Simulation summary

Within LAK on r²SCAN geometries, a Zn atom (bonded to 4 O at 1.96 to 2.04 Å) (the higher in coupling of 2 such) in amorphous In-Zn-O with In:Zn = 1:5 (melt-quench model no. 3, without defects) (remark: such values missed their lab check; a learned potential made the glass) is found to have a ⁶⁷Zn quadrupole coupling constant (C_Q) of 17.5 MHz.
A Zn atom (neighbours O at 1.90, 1.94 and 2.05 Å; H at 1.68 Å; nearest metal Zn at 2.74 Å; 1.68 Å from the defect) at an O vacancy holding two H (charge +2; as one H on metal and a hydroxyl; the missing O was bonded to 1 In, 1 Ga and 2 Zn; nearest metals Zn at 2.0 Å, Zn at 2.0 Å, In at 2.2 Å, Ga at 2.4 Å and Zn at 3.4 Å) in amorphous indium gallium zinc oxide with an atomic ratio of In:Ga:Zn = 1:1:2 was studied in LAK on r²SCAN geometries (remark: such values missed their lab check; a learned potential made the glass), where its ⁶⁷Zn quadrupole coupling constant (C_Q) equals 20.1 MHz and its quadrupolar asymmetry equals 0.49.
Within LAK on r²SCAN geometries, a Zn atom (bonded to 4 O; to 5 O without the defect; 2.82 Å from the defect) at interstitial H (charge -1; as a hydroxyl; nearest metals Zn at 2.5 Å, In at 2.7 Å, Zn at 2.7 Å, Zn at 2.8 Å and In at 3.1 Å) in amorphous indium gallium zinc oxide with an atomic ratio of In:Ga:Zn = 2:1:3 (remark: such values missed their lab check; a learned potential made the glass; metals trap two of the electrons, and in HSE06 such forms are almost never as stable as charge +1; includes a lasting rearrangement of the glass) is found to have a ⁶⁷Zn quadrupole coupling constant (C_Q) of -24.3 MHz.
Within HSE06 on r²SCAN geometries, a Zn atom (bonded to 4 O; 3.23 Å from the defect) at an O vacancy holding one H (charge -1; as H on metal; the missing O was bonded to 1 Ga and 3 Zn; nearest metals Zn at 1.6 Å, Zn at 2.2 Å, Zn at 2.2 Å, Ga at 2.3 Å and Zn at 3.3 Å) in amorphous Ga-Zn oxide (Ga:Zn = 1:5) (remark: such values missed their lab check; a learned potential made the glass; it may ionize in a larger cell; metals trap two of the electrons, and in HSE06 such forms are almost never as stable as charge +1) is found to have a ⁶⁷Zn quadrupole coupling constant (C_Q) of 17.5 MHz.